First-principles data

ZnAl₂Se₂S₂ (C2, No. 5) by the study of doping limits (r2SCAN, against HSE06's band edges) → CBM energy minus n-type Fermi-level pinning energy 0.49 eV, p-type pinning level E_pin − E_VBM 0.98 eV, larger of the doping-limit offsets EC − E_lim(n) and E_lim(p) − EV 0.98 eV